DFT (PBEsol) predicts that ordered Cd₀.₅Zn₀.₅WO₄ [P2, monoclinic] has a formation energy of -1.94 eV/atom.

DFT (PBE) predicts that Sc₅InN₆ [C2/m, monoclinic] (remark: doubtful: it includes the strain energy of another functional's geometry) has a formation energy of -1.54 eV/atom.